Q: What does r²SCAN give for diffusion of interstitial He in hafnium nitride (HfN) (Fm-3m) (highest saddle point along the three-dimensional migration path, He adjacent to 2 Hf and 2 N)?
A: The partial charge on helium from Bader analysis is -0.11 e and the helium atomic volume V from Bader partitioning is 3.4 Å3.

Q: What does transition-state theory on rev-vdW-DF2//r2SCAN+rVV10 give for the etch step (*O)SiCl3 + HCl(g) → *OH + SiCl4(g) (HCl breaking the last Si-O back bond; once the site has reacted with 2 HCl) on α-cristobalite SiO₂(101) surface with 4.9 single silanols/nm² (1.63 nm² supercell) (remark: r2SCAN+rVV10 missed its lab check on barriers)?
A: The common logarithm of the rate in s⁻¹ per empty site for crossing the barrier from the gas at 1 Torr and 25 °C is -20.8, the common logarithm of the rate in s⁻¹ per empty site for crossing the barrier from the gas at 1 Torr and 250 °C is -11.0, the common logarithm of the rate in s⁻¹ per empty site for crossing the barrier from the gas at 1 Torr and 600 °C is -5.7, the log10 k (k in s⁻¹, reaction from the adsorbed state, 25 °C) is -18.5, the log10 k (k in s⁻¹, reaction from the adsorbed state, 250 °C) is -5.5 and the log10 k (k in s⁻¹, reaction from the adsorbed state, 600 °C) is 1.3.